First-principles data

| formula | case | method | remark | smallest bond length d(O–Hf) [Å] | max. O-Hf bond distance [Å] | O–Hf bond length to the adsorbate [Å] |
|---|---|---|---|---|---|---|
| amorphous HfO2 surface with OH at an areal density of 6.7 nm⁻² | surface O atom (bonded to 3 Hf, and to Hf of the adsorbate; 2.7 Å below the adsorbate-free surface's top heavy atom) beside the adsorbed product of the step O-Hf(NEtMe)3* + H2O → O-Hf(NEtMe)2(OH)* + HNEtMe (earlier: Hf(NEtMe)4 binds at O-H and loses NEtMe as HNEtMe), coverage 0.84 per nm² | r²SCAN+rVV10 | one small patch, and a learned potential made the glass; the product may have lower forms | 2.03 | 2.21 | 2.25 |